{"formula": "P_Ni at the Σ5 (310)[001] STGB of CsCl-type NiAl", "case": "area per solute atom of 0.78 nm²", "xc": "DFT-PBEsol", "remark": "not checked against measurements; the solute relaxes over 1 Å off that site", "segregation energy at the most stable site, relative to a substitutional site in bulk NiAl (negative = favorable segregation) [eV]": -1.93}